Relaxed structures from a DFT study of interstitial Ga near the interface of amorphous Al2O3 on amorphous InGaZn4O7

They can include metastable forms and reference structures, such as a clean host or a free molecule. Learned potentials proposed many of the starting structures, and made any amorphous part.

A periodic cell (Al104Ga23In22O310Zn88, charge +1), relaxed in HSE06:
547
Lattice="11 11 0 -11 11 0 0 0 25.5228" pbc="T T T"
Al -7.384 12.349 0.033
Zn 3.53 4.395 0.068
Al 3.62 12.348 0.059
Zn 3.584 15.396 0.055
Zn 0.558 1.342 0.195
O -2.44 7.77 0.163
Zn 0.566 12.362 0.229
O -5.526 14.899 0.199
O 5.533 14.901 0.172
O -2.437 18.772 0.173
Al -0.318 4.6 0.332
Al -0.305 15.598 0.342
Zn 2.217 6.994 0.366
Zn -0.49 7.924 0.437
Zn -5.914 8.626 0.363
Zn 5.08 8.636 0.366
Zn 2.237 17.976 0.353
Zn -0.482 18.906 0.439
Ga -4.364 11.487 0.527
Ga 6.638 11.503 0.497
O -4.02 9.717 0.573
O 6.995 9.734 0.561
In -3.431 5.823 0.666
In -3.428 16.834 0.679
O -7.802 8.838 0.762
O 3.188 8.849 0.761
O 2.978 5.635 1.43
O -4.991 7.196 1.412
O 6.003 7.213 1.415
Zn 8.62 13.291 1.415
O 2.997 16.621 1.422
Zn -2.379 13.281 1.463
O -7.048 12.853 1.693
O 3.966 12.865 1.709
O -0.564 1.556 1.828
O -0.557 12.562 1.858
O -3.222 3.977 2.061
O -0.131 4.49 2.112
O 0.858 7.618 2.083
In -3.257 8.449 2.11
In 7.742 8.46 2.108
O -4.145 12.364 2.118
O 6.871 12.361 2.101
O -3.232 14.971 2.067
O -0.129 15.491 2.124
O 0.864 18.605 2.092
In -5.292 14.201 2.275
In 5.728 14.2 2.275
Zn 4.458 6.53 2.379
Zn 4.463 17.525 2.382
O -2.349 6.585 2.539
O -2.369 17.583 2.545
Zn 1.354 5.716 2.582
Zn -8.634 8.906 2.608
Zn 2.365 8.914 2.617
Zn 1.369 16.71 2.577
Zn -0.262 10.898 2.828
Zn 10.722 10.899 2.805
O -1.467 9.367 2.942
O -1.464 20.36 2.945
O -9.32 10.686 3.035
O 1.69 10.694 3.033
Ga -7.948 11.963 3.054
Ga 3.059 11.964 3.065
Zn 0.337 2.802 3.153
Zn 0.344 13.807 3.171
O 4.866 4.885 3.311
O 4.871 15.877 3.311
Zn -0.51 7.71 3.544
Zn -0.502 18.707 3.548
In -2.059 4.829 3.637
O -7.207 7.918 3.617
O 3.791 7.923 3.618
O -4.048 9.579 3.631
O 6.956 9.586 3.634
In -2.063 15.829 3.639
O 2.179 2.454 3.795
O -6.602 11.014 3.846
O 4.412 11.018 3.849
O 2.186 13.456 3.805
Zn -4.701 11.644 3.865
Zn 6.317 11.647 3.857
O 1.959 5.468 4.447
Zn -5.718 8.945 4.442
Zn 5.28 8.955 4.441
O -5.473 13.547 4.369
O 5.561 13.544 4.367
O 1.961 16.47 4.448
In 3.438 3.863 4.642
Ga -2.367 10.005 4.588
Ga 8.639 10.005 4.593
In 3.438 14.868 4.646
O -0.788 3.401 4.684
O -0.79 14.403 4.694
Zn -5.244 5.719 4.839
O -0.731 11.152 4.8
O 10.272 11.157 4.787
Zn -5.246 16.724 4.838
O 0.919 8.375 4.864
O 0.924 19.381 4.869
O -1.036 6.304 5.016
O -1.038 17.307 5.013
Zn 2.608 7.319 5.079
Zn 2.611 18.32 5.081
Zn -9.992 10.322 5.22
O -3.418 5.023 5.281
Zn 0.984 10.308 5.285
O -3.422 16.02 5.283
O -3.336 11.42 5.352
O 7.673 11.417 5.362
O -4.658 7.371 5.563
O 6.347 7.374 5.56
In 0.388 4.831 5.736
Zn -6.741 11.48 5.73
Zn 4.27 11.487 5.731
In 0.387 15.839 5.739
O -2.077 8.62 5.765
O -2.073 19.623 5.774
Ga -2.883 6.862 5.905
Zn -1.583 12.543 5.936
Zn 9.417 12.537 5.94
Ga -2.879 17.863 5.904
O 4.64 4.646 6.09
O 4.645 15.641 6.091
O -5.922 9.745 6.201
O 5.077 9.744 6.208
O -8.591 11.232 6.212
O 2.421 11.239 6.214
In -4.556 14.226 6.184
In 6.453 14.225 6.187
In -0.267 7.924 6.597
In -0.26 18.938 6.6
O 1.808 3.589 6.679
O 1.811 14.597 6.678
O 3.248 7.731 6.849
Zn -4.372 10.804 6.91
Zn 6.631 10.802 6.917
O 3.247 18.73 6.853
Zn 1.516 1.667 7.036
O -5.624 12.46 7.027
O 5.383 12.462 7.032
Zn 1.524 12.675 7.033
O -2.814 13.457 7.138
O 8.192 13.461 7.147
Zn -5.674 8.135 7.236
Zn 5.333 8.129 7.231
O 0.565 6.158 7.422
O 0.739 9.49 7.44
Zn 2.798 9.595 7.444
O 0.561 17.165 7.422
Zn -8.225 9.591 7.451
O 0.739 20.477 7.479
O -0.298 1.472 7.603
O -0.293 12.475 7.596
O -2.256 6.915 7.724
O -2.262 17.909 7.725
Zn 4.687 5.118 7.976
Zn 4.689 16.12 7.979
Zn 2.332 6.79 8.236
O -4.745 15.041 8.195
O 6.259 15.046 8.196
Zn 2.329 17.791 8.242
O -4.235 9.647 8.446
Ga 1.973 3.838 8.533
O -5.394 6.76 8.542
O 5.606 6.756 8.539
O 6.77 9.645 8.454
Zn -1.297 13.86 8.542
Ga 1.975 14.842 8.533
Zn -1.297 2.861 8.551
Zn 0.05 10.831 8.641
Zn -6.765 12.183 8.578
Zn 4.242 12.189 8.584
Zn 0.04 21.831 8.651
Zn -3.687 5.631 8.839
Zn -4.008 13.359 8.795
Zn 6.995 13.368 8.805
Zn -3.688 16.629 8.832
O -7.161 10.302 8.931
O 3.846 10.307 8.934
O -8.436 13.127 8.909
O 2.565 13.128 8.901
Zn -0.746 5.72 8.96
Zn -0.748 16.722 8.96
O 3.12 5.123 9.123
In -2.672 8.517 9.134
In 8.335 8.513 9.136
O 3.12 16.127 9.123
O -2.207 4.472 9.348
O -2.208 15.468 9.338
O 0.402 4.011 9.43
O 0.401 15.014 9.426
O -1.482 10.12 9.692
O 9.509 10.125 9.706
O 2.368 7.744 9.855
O -5.316 12.401 9.934
O 5.689 12.406 9.942
O 2.364 18.74 9.864
Zn -5.295 10.241 10.09
Zn 5.712 10.244 10.096
O -2.438 13.038 10.068
O 8.564 13.043 10.083
O -0.532 7.121 10.273
O -9.824 10.964 10.258
O 1.183 10.96 10.25
O -0.541 18.127 10.273
O -3.454 7.096 10.414
Zn -5.466 7.282 10.403
Zn 5.538 7.282 10.399
O -3.454 18.094 10.415
In -8.147 9.612 10.696
In 2.861 9.612 10.697
Ga -2.421 11.37 10.816
Ga 8.569 11.373 10.828
In -8.854 12.688 10.982
In 2.153 12.686 10.976
Ga -2.571 3.679 11.11
Ga 1.107 7.261 11.064
Ga -2.574 14.675 11.097
Ga 1.096 18.262 11.069
Zn 3.484 5.102 11.223
O 4.774 8.844 11.249
Zn 3.474 16.101 11.236
O -6.232 8.847 11.25
Zn 0.415 4.399 11.391
Zn -0.203 9.965 11.393
O -3.81 10.381 11.36
O 7.18 10.393 11.384
Ga -5.592 13.466 11.39
Ga 5.409 13.47 11.402
O -4.391 14.886 11.361
O 6.611 14.889 11.364
Zn 0.411 15.395 11.386
Zn -0.209 20.973 11.402
O -7.289 14.179 11.527
O 3.707 14.178 11.511
Zn -2.003 6.95 11.72
Zn -2.008 17.959 11.726
O -1.392 4.93 11.848
O -7.531 11.311 11.838
O 3.477 11.313 11.838
O -1.4 15.929 11.837
O -6.053 6.145 11.946
O 4.954 6.141 11.943
O 1.208 8.808 12.046
O 1.201 19.811 12.05
O 1.722 5.769 12.053
O 1.707 16.768 12.056
O 0.741 2.657 12.168
O -1.195 11.42 12.165
O 9.797 11.426 12.177
O 0.741 13.651 12.161
O -1.584 8.64 12.654
O -1.59 19.645 12.666
Zn -4.53 5.298 12.776
Zn -4.523 16.297 12.774
O -2.532 2.637 12.897
O -2.536 13.62 12.867
Zn -6.272 7.847 12.983
Zn 4.749 7.847 12.98
Zn -3.244 9.573 13.011
Zn 7.76 9.586 13.034
Ga -0.806 1.974 13.127
O -5.373 12.625 13.13
O 5.632 12.635 13.145
Ga -0.805 12.969 13.118
Al -6.886 11.528 13.432
Al 4.123 11.534 13.432
O -2.999 6.228 13.613
O -2.999 17.228 13.62
Zn 0.034 8.566 13.688
Zn 0.035 19.577 13.696
Zn -1.329 5.283 13.796
Zn -1.331 16.278 13.781
O 3.025 7.536 13.88
O 3.005 18.531 13.891
Al 2.026 6.074 14.015
Zn -6.688 14.255 14.044
Al 1.997 17.07 14.032
Zn 1.576 2.685 14.149
O -4.655 8.326 14.11
O 6.345 8.301 14.136
Ga -3.882 13.415 14.085
Ga 7.119 13.431 14.117
Zn 1.578 13.683 14.133
Zn 4.311 14.254 14.088
O 2.744 4.438 14.234
O 0.248 6.659 14.242
O 2.729 15.432 14.229
O 0.209 17.661 14.226
O 4.239 9.984 14.349
O -7.8 12.659 14.316
O 3.196 12.654 14.315
O -4.808 15.059 14.336
O 6.187 15.074 14.341
O 0.198 1.247 14.428
O -0.454 3.738 14.396
O -6.766 9.982 14.357
O 0.189 12.245 14.432
O -0.483 14.716 14.379
O -3.772 10.637 14.594
O 7.219 10.617 14.624
O 1.248 9.618 14.844
Al 2.868 8.919 14.944
O 1.247 20.623 14.86
Al -3.43 7.305 14.966
Al -8.137 8.912 14.961
Al -3.412 18.3 14.985
Al -5.186 9.757 15.247
Al 5.798 9.744 15.265
Al -10.633 10.998 15.562
Al 0.377 10.991 15.556
O -3.196 12.887 15.736
O -1.953 7.803 15.831
O 7.792 12.881 15.771
O -1.932 18.799 15.861
O 4.386 5.697 16.012
O 1.867 6.027 15.997
O -1.279 10.409 15.969
O 9.714 10.411 15.962
Al -2.854 11.183 15.955
Al 8.127 11.175 15.99
O 4.334 16.697 16.008
O 1.791 16.996 15.98
Al -0.228 3.777 16.108
Al 2.987 4.441 16.132
Al 0.225 6.704 16.061
Al -0.258 14.746 16.089
Al 2.947 15.458 16.137
Al -5.097 15.746 16.054
Al 5.891 15.788 16.053
Al 0.149 17.694 16.052
O -4.223 6.401 16.224
O -6.407 14.244 16.157
O 1.487 14.258 16.239
O 4.603 14.251 16.164
O 1.505 3.267 16.252
O -4.091 17.321 16.277
O -5.647 11.161 16.549
O -0.859 5.422 16.607
O -7.811 8.397 16.607
O 3.19 8.41 16.592
O 5.345 11.151 16.565
O -0.928 16.381 16.586
O -4.561 8.938 16.711
O 6.362 8.876 16.714
O -3.589 4.176 16.964
Al -1.27 8.935 16.952
O -3.623 15.104 17.002
Al -1.26 19.96 16.976
O 0.337 8.188 17.072
O -10.112 11.546 17.067
O 0.929 11.53 17.056
Al -6.178 12.768 17.084
Al 4.865 12.782 17.098
O 0.327 19.167 17.076
O -1.156 2.89 17.239
O -1.149 13.812 17.236
Al 3.498 6.507 17.381
Al 3.523 17.502 17.41
Al 1.613 2.002 17.511
Al 1.665 12.99 17.482
Al -3.07 13.48 17.503
Al 7.969 13.549 17.512
Al -2.528 16.391 17.487
Al -2.416 5.352 17.553
O 7.743 10.989 17.732
O -3.232 11.13 17.729
Al -4.553 7.466 17.788
Al 6.415 7.466 17.828
Al 1.93 8.651 17.826
Al 1.91 19.627 17.833
O 3.078 4.736 17.917
O -7.724 12.519 17.924
O 3.312 12.524 17.927
O 3.079 15.737 17.924
Al 6.088 10.243 17.987
Al -4.893 10.263 17.973
O -4.867 13.312 18.217
O 6.185 13.342 18.198
O -5.971 6.598 18.443
O 4.999 6.591 18.436
O -3.199 6.591 18.552
O 2.406 7.192 18.625
O -1.564 9.401 18.648
O -3.233 17.59 18.602
O 2.409 18.175 18.631
O -1.516 20.416 18.674
O -8.815 10.021 18.83
O 2.235 10.032 18.836
O 1.08 2.95 18.896
O 1.142 13.945 18.869
Al -0.682 14.103 19.003
Al -0.806 3.064 19.098
O -1.83 4.564 19.108
O -4.962 8.84 19.084
O 5.995 8.828 19.097
O -2.169 12.93 19.148
O 8.794 12.889 19.073
O -1.822 15.553 19.1
Al -2.028 11.109 19.224
Al 8.938 11.13 19.237
Al -7.703 11.32 19.23
Al 3.338 11.349 19.249
O -5.946 11.099 19.302
O 5.092 11.136 19.335
Al 2.454 4.188 19.435
Al 2.54 15.196 19.48
Al -5.405 14.123 19.672
Al 5.751 14.101 19.71
O -4.549 4.7 20.04
O -4.623 15.689 20.008
O 1.13 5.284 20.08
Al -2.819 5.623 20.149
Al -5.808 5.94 20.073
Al 5.159 5.96 20.076
Al -1.007 8.499 20.053
O -7.16 14.122 20.086
O 3.954 14.104 20.095
O 1.134 16.25 20.079
Al -2.815 16.648 20.148
Al -0.993 19.494 20.069
O 0.722 8.416 20.159
O -0.343 11.217 20.189
O 0.731 19.397 20.161
Al 2.04 6.949 20.338
O 10.666 11.24 20.264
Al 2.024 17.945 20.335
Al -9.831 10.135 20.424
Al 1.181 10.14 20.38
O -1.662 6.988 20.462
O -3.262 10.907 20.539
O -1.648 17.98 20.481
O 3.554 5.604 20.65
Al -5.942 8.644 20.557
Al 5.043 8.655 20.58
O 7.756 10.809 20.557
O 3.571 16.572 20.625
O -8.561 11.408 20.783
Al -4.957 11.353 20.825
O 2.414 11.438 20.776
O -0.453 3.014 20.933
Al 6.111 11.354 20.872
Ga -2.688 13.823 20.93
O -0.381 13.906 20.895
O -7.672 8.33 20.966
O 3.308 8.347 20.984
O -5.222 13.066 21.092
O 5.92 13.082 21.14
O -5.138 7.159 21.184
O 5.847 7.164 21.195
Al 0.577 4.343 21.431
Al 0.588 15.308 21.434
O -1.54 9.201 21.607
O -1.495 20.176 21.642
Al -0.258 1.416 21.669
O -5.684 9.987 21.659
O 5.29 9.998 21.662
Al -0.137 12.272 21.702
Al 4.275 13.646 21.84
Al -6.866 13.664 21.851
O -2.635 5.552 22.02
O -2.682 16.581 22.046
O 2.207 3.736 22.061
O 1.833 6.642 22.14
O 2.209 14.752 22.051
O 1.841 17.63 22.13
Al -1.985 7.3 22.178
Al -2.644 10.484 22.213
Al 8.408 10.489 22.224
Al -1.982 18.315 22.197
O 0.825 10.231 22.32
O -10.065 10.076 22.359
Al 3.281 5.341 22.52
O -1.735 12.123 22.51
O 9.231 12.13 22.52
Al 3.287 16.332 22.507
Al -8.666 11.315 22.582
Al 2.37 11.343 22.577
Al -8.014 8.065 22.736
O 3.979 12.152 22.744
Al 2.987 8.057 22.752
O -7.071 12.157 22.775
O -6.299 15.083 22.821
O 4.724 15.088 22.816
O 1.057 1.618 22.931
O -0.248 15.792 22.929
O -0.217 4.817 22.953
O -3.373 7.938 23.005
O 7.622 7.946 23.021
O 6.837 11.328 22.985
O -4.156 11.359 22.989
O 1.116 12.642 22.969
Al -5.025 7.215 23.078
Al 5.974 7.214 23.092
O -6.785 6.822 23.151
O 4.212 6.823 23.171
O -0.563 7.523 23.237
Al -2.052 4.592 23.34
O -0.566 18.489 23.267
Al -0.417 9.335 23.368
Al -5.94 10.578 23.382
Al 5.069 10.574 23.381
O 7.557 14.383 23.398
Al -2.085 15.611 23.368
Al -0.383 20.303 23.379
O -7.742 9.845 23.47
O 3.206 9.866 23.453
Al 7.899 12.663 23.545
O -3.468 14.361 23.548
Al 0.809 6.371 23.645
Al -3.066 12.634 23.626
Al 0.819 17.357 23.642
Al 1.632 3.269 23.786
Al 1.673 14.273 23.794
O 8.967 9.95 23.888
O -2.067 9.961 23.874
Al -5.002 15.216 24.044
Al 6.047 15.223 24.005
O 2.261 5.096 24.085
O -5.25 8.875 24.077
O 5.728 8.877 24.078
O 2.276 16.09 24.081
O -4.46 5.884 24.208
O 1.928 7.884 24.205
O -4.472 16.874 24.227
O 1.941 18.869 24.199
Al -3.316 8.888 24.552
Al 7.701 8.9 24.558
O -8 13.743 24.773
O 3.044 13.742 24.773
Al -8.881 9.568 24.991
Al 2.104 9.587 25.001
O 0.377 3.17 25.098
O -1.928 4.755 25.117
O 0.284 9.553 25.056
O -5.943 11.431 25.071
O 5.039 11.415 25.074
O 0.408 14.178 25.109
O -1.914 15.778 25.136
O 0.301 20.529 25.08
O -2.928 12.401 25.327
O 8.01 12.474 25.266
O 0.328 6.171 25.406
O 0.353 17.159 25.41
O -8.827 11.32 25.476
O 2.172 11.33 25.513
